formula, theory, remark, barrier height from the separately adsorbed reactants [eV]
the reaction CH2C(O)O* + O* → CHC(O)O* + OH* on Rh(100), RPBE//rev-vdW-DF2, -, 1.31
reaction CHCHCCHO* + O* → CHCHCCO* + OH* on the Ir(100) surface, optB88-vdW//rev-vdW-DF2, the same calculation in rev-vdW-DF2 missed its lab check, 1.46